First-principles data

r2SCAN+rVV10 run on shorted capacitor of wurtzite Al0.67Sc0.33N (0001) on Pt(111) and under Zr-ended ZrN(111), 8 cation planes thick, ordered alloy with zigzag chains of the rarer cation, fcc Pt and rock-salt ZrN strained to fit the film, abrupt single-domain model, polarized away from the top interface, planes counted from the interface that the polarization points away from (remark: not checked against measurements) finished: mean cation Bader charge in cation plane 1 = 2.20 e, mean cation Bader charge in cation plane 2 = 2.23 e, mean cation Bader charge in cation plane 3 = 2.23 e, mean cation Bader charge in cation plane 4 = 2.23 e, mean cation Bader charge in cation plane 5 = 2.23 e, mean cation Bader charge in cation plane 6 = 2.23 e
r2SCAN+rVV10 run on a shorted capacitor of wurtzite AlN (0001) between Pt(111) electrodes, 8 cation planes thick, fcc Pt strained to fit the film, abrupt single-domain model, with 1/3 N removed for each outermost cation at its top interface, polarized away from the top interface, planes counted from the interface that the polarization points away from (remark: not checked against measurements; an electrode reconstructed) finished: mean cation Bader charge in cation plane 1 = 2.33 e, mean cation Bader charge in cation plane 2 = 2.40 e, mean cation Bader charge in cation plane 3 = 2.40 e, mean cation Bader charge in cation plane 4 = 2.40 e, mean cation Bader charge in cation plane 5 = 2.40 e, mean cation Bader charge in cation plane 6 = 2.40 e
r2SCAN+rVV10 run on a shorted capacitor of polar (Pca21) HfO2 (001) between W(110) electrodes, 8 cation planes thick, bcc W strained to fit the film, abrupt single-domain model, polarization counted from cubic fluorite, with 1/2 N added for each outermost cation at its top interface, polarized away from the top interface, planes counted from the interface that the polarization points away from (remark: not checked against measurements) finished: mean cation Bader charge in cation plane 1 = 2.54 e, mean cation Bader charge in cation plane 2 = 2.65 e, mean cation Bader charge in cation plane 3 = 2.65 e, mean cation Bader charge in cation plane 4 = 2.65 e, mean cation Bader charge in cation plane 5 = 2.66 e, mean cation Bader charge in cation plane 6 = 2.66 e